Computed values

| crystal | case | functional | remark | harmonic wavenumber [cm⁻¹] |
|---|---|---|---|---|
| α-cristobalite SiO2(101) slab bearing 4.9 single silanols (≡Si-OH) per square nanometer of surface | band of the skeletal bend at B bonded to two Cl and O (one mode per cell) at the reacting site after the step O-H* + BCl3 → O-BCl2* + HCl, in-plane cell area of 1.6 nm² | rev-vdW-DF2 | such values missed their lab check in r2SCAN+rVV10; the product may have lower forms; less sure, as it couples to atoms that were held | 480 |